Calculated properties

| compound | symmetry | system | theory | remark | atomic spin population (Voronoi partitioning) [electrons] |
|---|---|---|---|---|---|
| HfSiO4 | I41/amd | F on O's site next to Y on Hf's site, charge -1, spin 1/2, about Cs symmetry, nucleus: Si with 3 O at 1.63 to 1.64 Å and 1 F at 1.95 Å, with the most spin | r²SCAN on HSE06 geometries | this charge is never the stable one | 0.410 |